Within harmonic transition-state theory on r²SCAN+rVV10//rev-vdW-DF2, Cl ligand detachment on Al-terminated Ni$_{2}$Al$_{3}$(10$\bar{1}$1) (Al(N(CH$_{3}$)$_{2}$)Cl → Al(N(CH$_{3}$)$_{2}$) + Cl, all species adsorbed) (remark: the same calculation in rev-vdW-DF2 missed its lab check on barriers) is found to have a log10(k$_{f}$/s⁻¹) at 200 °C of 6.7, a log10(k$_{f}$/s⁻¹) at 300 °C of 7.7, a log10(k$_{f}$/s⁻¹) at 400 °C of 8.4 and a log10 of the reverse rate coefficient in s⁻¹ per surface site at 300 °C, for unit coverages of the reacting species of 8.0.
Within r²SCAN molecular dynamics, the recoil ejection of OH from the surface of non-crystalline SiO$_{2}$ with 2.1 O–Si(CH3)3 and 2.1 OH per nm² (kick along the outward normal to the group OH as a whole, which has 1 O-Si bond to the surface and whose O lies 4.09 Å below the highest atom, 1.45 nm² cell at 0 K, one trajectory after a recoil of 8.33 eV) (remark: may be off, as the trajectory didn't conserve energy well; a learned potential made the glass) is found to have a kinetic energy of the OH centre-of-mass motion normal to the surface after 5.64 fs of 7.24 eV, a kinetic energy of the OH centre-of-mass motion normal to the surface after 11.57 fs of 5.31 eV, a kinetic energy of the OH centre-of-mass motion normal to the surface after 19 fs of 3.32 eV, a kinetic energy of the OH centre-of-mass motion normal to the surface after 27.68 fs of 1.80 eV, a kinetic energy of the OH centre-of-mass motion normal to the surface after 42.63 fs of 0.67 eV and a kinetic energy of the OH centre-of-mass motion normal to the surface after 68.13 fs of 0.11 eV.
Within DD-r²SCAN, a Hf–vacancy defect pair ($\mathrm{Hf_{La}}$–$\mathrm{V_{O}}$) in A-lanthana (in its lowest form at each charge) (remark: not checked against measurements) is found to have a lowest diagonal component of the elastic dipole tensor in its principal axes, for charge state +3 and a Fermi level at the valence band edge (positive if it swells the crystal) of -9.6 eV, a middle principal elastic dipole moment at charge +3, Fermi level at VBM (sign convention: positive expands the crystal) of -9.3 eV and a maximum principal elastic dipole, charge +3, E$_{F}$ − E$_{VBM}$ = 0 (positive for expansion) of 0.7 eV.
A vanadium atom occupying a Si lattice site in tantalum disilicide (TaSi$_{2}$) (P6$_{2}$22) was studied in r2SCAN (remark: not checked against measurements), where its heat of solution of vanadium (references: bulk V and bulk Si) equals 1.29 eV.